Simulation summary

Task: estimate the GW (G₀W₀@r2SCAN) result for C13H11Br2N2Sb in Cm (+0.8% biaxial strain in the (001) plane).
Answer: theoretical smallest direct gap 4.313 eV

Task: estimate the PBEsol0 result for C8H10N14O4 in P-1 (-1% biaxial strain in the (001) plane).
Answer: theoretical smallest direct gap 4.056 eV

Q: What does DFT-PBEsol give for ZnNbVO6 in Cm (+1% uniaxial strain along [100])?
A: The theoretical smallest direct gap is 2.308 eV.

Task: estimate the r2SCAN0 result for C10H12N2O8Se2 in P-1 (on the lattice of C10H12N2O8S2).
Answer: theoretical smallest direct gap 6.138 eV

Task: estimate the TPSSh result for C10H10O4Se2 in P-1 (on the lattice of C10H10O4S2).
Answer: theoretical smallest direct gap 3.743 eV

Task: estimate the hybrid DFT (HSE06) result for Cs2PdMgBr6 in I4/mmm.
Answer: theoretical smallest direct gap 2.185 eV and median energy of the optical transitions 8.671 eV

Task: estimate the hybrid DFT (HSE06) result for Cs2Cu2ZrTe4 in C222 (-0.75% biaxial strain in the (001) plane).
Answer: theoretical smallest direct gap 2.403 eV, energy relative to the unstrained cell 0.774 meV/atom and mean in-plane stress, positive in tension -0.343 GPa

Q: What does hybrid DFT (HSE06) give for CaMgGe2P4 in I-4 (on the lattice of CaMgSi2P4)?
A: The theoretical smallest direct gap is 1.530 eV and the hole mass (harmonic mean over directions) is 0.451 m_e.